DFT-r2SCAN predicts that a nearest-neighbor H$_{\mathrm{i}}$–N$_{\mathrm{i}}$ pair in monoclinic HfO$_2$ (spin state with total moment 1 μB for defect charge +3 and 0 μB for defect charge +2, metastable form of the defect at charge +2) (remark: the pair isn't bound at some charges; other motions may carry the capture; from an extrapolated curve; such barriers missed their lab check, and real ones can be far lower) has a Marcus electron-capture barrier, q = +3 of 0.42 eV.

DFT-HSE06 gives Pt on Si's site next to Sn on Si's site in diamond cubic Si (Fd-3m) (net spin 0 μB at charge +2 and 1 μB at charge +1) (remark: such barriers missed their lab check, and real ones can be far lower) a Marcus electron-capture barrier, q = +2 of 1.70 eV, a ΔE$_b$ for hole capture, q = +1 (classical, from potential energy curves along the configuration coordinate) of 0.02 eV and a Marcus activation energy for hole capture by the defect in charge state +1 of 0.02 eV.

HISS predicts that Ir$_{\mathrm{Ga}}$ in α-GaN (spin state with total moment 0 μB for defect charge +2 and 1 μB for defect charge +1) (remark: such barriers missed their lab check, and real ones can be far lower) has a Marcus electron-capture barrier, q = +2 of 1.12 eV, a ΔE$_b$ for hole capture, q = +1 (classical, from potential energy curves along the configuration coordinate) of 0.31 eV and a Marcus activation energy for hole capture by the defect in charge state +1 of 0.25 eV.

HISS gives a nearest-neighbor P$_{\mathrm{Si}}$–V$_{\mathrm{O}}$ pair in alpha-quartz SiO$_2$ (P3$_2$21, No. 154) (spin state with total moment 0 μB for defect charge +3 and 1 μB for defect charge +2, metastable form of the defect at charge +3) (remark: the pair isn't bound at some charges; an unsure charge correction; the carrier changes its orbital on the way; such barriers missed their lab check, and real ones can be far lower) a Marcus electron-capture barrier, q = +3 of 1.99 eV, a ΔE$_b$ for hole capture, q = +2 (classical, from potential energy curves along the configuration coordinate) of 0.37 eV and a Marcus activation energy for hole capture by the defect in charge state +2 of 0.36 eV.